compound; space group; method; bulk modulus B0 [GPa]; measured
Ti3Tc2Al; P4/mmm; DFT-r2SCAN; 168; -
Ta4Sr3O12; Im-3m, cubic; DFT-r2SCAN; 193; -
La5Ru2; C2/c; DFT-r2SCAN; 40; -
TiMn2Se4; Cm, monoclinic; DFT-r2SCAN; 52; -
SrTa2O6; Pnma; r²SCAN+rVV10; 143; -
Y2SbSe; Pmmn, orthorhombic; DFT-r2SCAN; 71; -
ZnAg3F6; P2_1/c, monoclinic; DFT-r2SCAN; 73; -
titanium silicon carbide (Ti3SiC2); P6_3/mmc, hexagonal; DFT-r2SCAN; 193; bulk modulus 190 GPa
Mo2Sc3Si3; P6_3/mcm, hexagonal; DFT-r2SCAN; 147; -
MgSc2S4; Fd-3m; DFT-r2SCAN; 76; -
IrNi3Zr4; Pmm2, orthorhombic; DFT (LDA); 171; -
V4GaC3; P63/mmc; DFT-r2SCAN; 237; -